Simulation summary

Calculations on triclinic HfSe2S (space group P-1, no. 2) with DFT-r2SCAN yield a net moment of 0.00 μB per atom.

With DFT-r2SCAN, we obtain for monoclinic Ti2Ta5 (space group C2/m, no. 12) a net moment of 0.00 μB per atom.